Simulation summary

[r2SCAN + spin-orbit coupling] CsCl-type LiAg, r²SCAN geometry: ballistic conductance per unit area across the (001) plane = 0.758 ×10¹⁵ S/m², ballistic conductance per unit area across the (110) plane = 0.733 ×10¹⁵ S/m², ballistic conductance per unit area across the (111) plane = 0.793 ×10¹⁵ S/m²
[RPBE] orthorhombic Cu₃Ge, a < b setting (remark: not checked against measurements): ballistic conductance per unit area across the (001) plane = 0.657 ×10¹⁵ S/m², ballistic conductance per unit area across the (100) plane = 0.772 ×10¹⁵ S/m², ballistic conductance per unit area across the (010) plane = 0.767 ×10¹⁵ S/m², ballistic conductance per unit area across the (110) plane = 0.791 ×10¹⁵ S/m², ballistic conductance per unit area across the (101) plane = 0.746 ×10¹⁵ S/m², ballistic conductance per unit area across the (011) plane = 0.700 ×10¹⁵ S/m²
[LAK] Zr5Pd9P7 (Amm2), r2SCAN structure, axes a < c < b: ballistic conductance per unit area across the (001) plane = 0.151 ×10¹⁵ S/m², ballistic conductance per unit area across the (100) plane = 0.132 ×10¹⁵ S/m², ballistic conductance per unit area across the (010) plane = 0.105 ×10¹⁵ S/m², ballistic conductance per unit area across the (110) plane = 0.132 ×10¹⁵ S/m², ballistic conductance per unit area across the (101) plane = 0.151 ×10¹⁵ S/m², ballistic conductance per unit area across the (011) plane = 0.151 ×10¹⁵ S/m²
[r2SCAN] SrNi₅P₃ (Cmcm), r²SCAN geometry, a < c < b setting: ballistic conductance per unit area across the (111) plane = 0.421 ×10¹⁵ S/m²
[LAK] Lu₄Ni₁₃C₄ (Cmmm), r2SCAN-optimized geometry with lattice parameters c < a < b: ballistic conductance per unit area across the (001) plane = 0.254 ×10¹⁵ S/m², ballistic conductance per unit area across the (100) plane = 0.270 ×10¹⁵ S/m², ballistic conductance per unit area across the (010) plane = 0.324 ×10¹⁵ S/m², ballistic conductance per unit area across the (110) plane = 0.321 ×10¹⁵ S/m², ballistic conductance per unit area across the (101) plane = 0.261 ×10¹⁵ S/m², ballistic conductance per unit area across the (011) plane = 0.276 ×10¹⁵ S/m²
[LAK] BaZnSi (P6₃/mmc), r²SCAN geometry: ballistic conductance per unit area across the (0001) plane = 0.0647 ×10¹⁵ S/m², ballistic conductance per unit area across the (101̄0) plane = 0.116 ×10¹⁵ S/m², ballistic conductance per unit area across the (112̄0) plane = 0.116 ×10¹⁵ S/m², ballistic conductance per unit area across the (101̄1) plane = 0.112 ×10¹⁵ S/m²
[r2SCAN + spin-orbit coupling] LiMgAuSn (F4̄3m), r²SCAN geometry (remark: the lattice has imaginary phonons at 295 K in one or more functionals): ballistic conductance per unit area across the (001) plane = 0.213 ×10¹⁵ S/m², ballistic conductance per unit area across the (110) plane = 0.218 ×10¹⁵ S/m², ballistic conductance per unit area across the (111) plane = 0.223 ×10¹⁵ S/m²
[LAK] SrAuSi3 (I4mm), r2SCAN structure: ballistic conductance per unit area across the (001) plane = 0.174 ×10¹⁵ S/m², ballistic conductance per unit area across the (100) plane = 0.476 ×10¹⁵ S/m², ballistic conductance per unit area across the (110) plane = 0.490 ×10¹⁵ S/m², ballistic conductance per unit area across the (101) plane = 0.445 ×10¹⁵ S/m², ballistic conductance per unit area across the (111) plane = 0.473 ×10¹⁵ S/m²
[r2SCAN + spin-orbit coupling] La₂NiGa₁₀ (I4/mmm), r²SCAN geometry: ballistic conductance per unit area across the (001) plane = 0.141 ×10¹⁵ S/m², ballistic conductance per unit area across the (100) plane = 0.305 ×10¹⁵ S/m², ballistic conductance per unit area across the (110) plane = 0.286 ×10¹⁵ S/m², ballistic conductance per unit area across the (101) plane = 0.302 ×10¹⁵ S/m², ballistic conductance per unit area across the (111) plane = 0.285 ×10¹⁵ S/m²
[PBEsol] Re₇B₃ (P6₃mc), r²SCAN geometry: ballistic conductance per unit area across the (0001) plane = 0.510 ×10¹⁵ S/m², ballistic conductance per unit area across the (101̄0) plane = 0.455 ×10¹⁵ S/m², ballistic conductance per unit area across the (112̄0) plane = 0.454 ×10¹⁵ S/m², ballistic conductance per unit area across the (101̄1) plane = 0.498 ×10¹⁵ S/m²
[PBEsol] HfPdSi (Pnma), r²SCAN geometry, b < a < c setting (remark: its Fermi surface is small, so slight doping could change this greatly): ballistic conductance per unit area across the (111) plane = 0.0537 ×10¹⁵ S/m²
[PBEsol] Y₃AlC₃ (Pmma), r²SCAN geometry, b < a < c setting (remark: without dispersion, so weakly bound layers or chains may lie too far apart): ballistic conductance per unit area across the (111) plane = 0.353 ×10¹⁵ S/m²
[HSE06] ScNi (Pm3̄m) (remark: not checked against measurements; this method has a lower state, which isn't used): ballistic conductance per unit area across the (001) plane = 0.923 ×10¹⁵ S/m², ballistic conductance per unit area across the (110) plane = 1.05 ×10¹⁵ S/m², ballistic conductance per unit area across the (111) plane = 1.11 ×10¹⁵ S/m², direction-averaged specific Sharvin conductance = 1.04 ×10¹⁵ S/m²
[r2SCAN + spin-orbit coupling] La₅Cu₄P₄O₄Cl₂ (I4/mmm), r²SCAN geometry: ballistic conductance per unit area across the (001) plane = 0.00180 ×10¹⁵ S/m², ballistic conductance per unit area across the (100) plane = 0.189 ×10¹⁵ S/m², ballistic conductance per unit area across the (110) plane = 0.164 ×10¹⁵ S/m², ballistic conductance per unit area across the (101) plane = 0.188 ×10¹⁵ S/m², ballistic conductance per unit area across the (111) plane = 0.164 ×10¹⁵ S/m²
[r2SCAN] Pd₇P₃ (R3̄), r²SCAN geometry: ballistic conductance per unit area across the (0001) plane = 0.351 ×10¹⁵ S/m², ballistic conductance per unit area across the (101̄0) plane = 0.326 ×10¹⁵ S/m², ballistic conductance per unit area across the (112̄0) plane = 0.324 ×10¹⁵ S/m², ballistic conductance per unit area across the (101̄1) plane = 0.345 ×10¹⁵ S/m²
[r2SCAN] IrPdB (Fdd2), r2SCAN-optimized geometry with lattice parameters c < a < b: ballistic conductance per unit area across the (001) plane = 0.498 ×10¹⁵ S/m², ballistic conductance per unit area across the (100) plane = 0.486 ×10¹⁵ S/m², ballistic conductance per unit area across the (010) plane = 0.331 ×10¹⁵ S/m², ballistic conductance per unit area across the (110) plane = 0.443 ×10¹⁵ S/m², ballistic conductance per unit area across the (101) plane = 0.486 ×10¹⁵ S/m², ballistic conductance per unit area across the (011) plane = 0.462 ×10¹⁵ S/m²